Ni$_{2}$Co$_{3}$La (P6/mmm, #191) by r²SCAN -> enthalpy of formation -0.04 eV per atom
Y3O4F (C2/m) by r²SCAN -> enthalpy of formation -3.95 eV per atom